Computed values

Rb$_{2}$CaCl$_{2}$Br$_{2}$ (I4/mmm, No. 139) / PET-MAD-S 1.6 (machine-learned potential) / formation energy: -2.40 eV/atom
CdAl$_{4}$P$_{4}$Te (R3m, No. 160) / BEEF-vdW / formation energy: -0.51 eV/atom
Pt5Ag (P4/mmm) / TPSS (remark: doubtful: it includes the strain energy of another functional's geometry) / formation energy: 0.01 eV/atom
Cs$_{3}$SO$_{4}$F (P$\bar{4}$3m, No. 215) / DFT (r2SCAN) / formation energy: -2.19 eV/atom
In6ZnGeN8 (P-42m) / DFT (PBEsol) / formation energy: -0.01 eV/atom
Ba$_{3}$TiSn$_{2}$O$_{9}$ (P$\bar{3}$m1, No. 164) / optB88-vdW (remark: doubtful: it includes the strain energy of another functional's geometry) / formation energy: -2.84 eV/atom
Mg2AgInS4 (Cm) / DFT-LDA (remark: doubtful: it includes the strain energy of another functional's geometry) / formation energy: -0.97 eV/atom
In$_{5}$AsSb$_{4}$ (I$\bar{4}$, No. 82) / hybrid DFT (HSE06) / formation energy: -0.25 eV/atom
Y$_{4}$AsP$_{2}$Se (P2/m, No. 10) / AM05 (remark: doubtful: it includes the strain energy of another functional's geometry) / formation energy: -1.72 eV/atom
Mg$_{2}$CdNd (Fm$\bar{3}$m, No. 225) / DFT (PBEsol) / formation energy: -0.15 eV/atom
Al3N2P (P3m1) / SevenNet-0 (machine-learned potential) / formation energy: -0.93 eV/atom
InAl$_{3}$Sb$_{3}$As (R3m, No. 160) / PET-OMat-S (machine-learned potential) / formation energy: -0.17 eV/atom
AlPt$_{2}$Ga (I4/mmm, No. 139) / hybrid DFT (HSE06) (remark: doubtful: it includes the strain energy of another functional's geometry) / formation energy: -0.86 eV/atom
BaScAu$_{2}$ (P4/mmm, No. 123) / DFT (PBEsol) / formation energy: -0.68 eV/atom
ZnGa2Se2Te2 (P1) / r²SCAN+D3(BJ)-ATM (remark: doubtful: it includes the strain energy of another functional's geometry) / formation energy: -0.59 eV/atom
Al$_{3}$P$_{2}$Bi (P$\bar{4}$m2, No. 115) / r²SCAN+D4 / formation energy: -0.39 eV/atom
InGaAsP (I2$_{1}$2$_{1}$2$_{1}$, No. 24) / hybrid DFT (HSE06) (remark: doubtful: it includes the strain energy of another functional's geometry) / formation energy: -0.40 eV/atom
Ni$_{2}$GeSi (Pmn2$_{1}$, No. 31) / hybrid DFT (HSE06) (remark: doubtful: it includes the strain energy of another functional's geometry) / formation energy: -0.43 eV/atom
Na$_{2}$CaSbH (P4/mmm, No. 123) / hybrid DFT (HSE06) (remark: doubtful: it includes the strain energy of another functional's geometry) / formation energy: -0.63 eV/atom
AlNO$_{4}$ (P2$_{1}$, No. 4) / DFT (r2SCAN) / formation energy: -1.06 eV/atom
Li3SeF (Pm-3m) / DFT-LDA / formation energy: -1.99 eV/atom
ZnAu2Al (Cm) / PET-OMAD-S (machine-learned potential) / formation energy: -0.31 eV/atom
CdPdNiIn (F$\bar{4}$3m, No. 216) / SOGGA11 / formation energy: -0.25 eV/atom
CsKCa$_{2}$P$_{2}$ (P4mm, No. 99) / DFT (r2SCAN) / formation energy: -0.96 eV/atom
LaCuHfS$_{4}$ (Imma, No. 74) / PET-OMAD-S (machine-learned potential) / formation energy: -1.39 eV/atom
V$_{4}$Mo$_{3}$W (Fmmm, No. 69) / DFT (PBEsol) / formation energy: -0.09 eV/atom
Ga5AlP3N3 (P3m1) / DFT (PBEsol) / formation energy: -0.27 eV/atom
Sr2OsO6 (P-3) / DFT (PBEsol) / formation energy: -2.00 eV/atom
Cs$_{2}$SnF$_{3}$Br (I4mm, No. 107) / DFT (r2SCAN) / formation energy: -2.49 eV/atom
Ga$_{2}$GeS (R$\bar{3}$m, No. 166) / DFT (r2SCAN) / formation energy: -0.09 eV/atom
Ta$_{2}$Hf$_{2}$GeSi (P4mm, No. 99) / optB88-vdW / formation energy: -0.20 eV/atom
TiSnTaSe$_{6}$ (P3m1, No. 156) / vdW-DF3-opt2 / formation energy: -0.74 eV/atom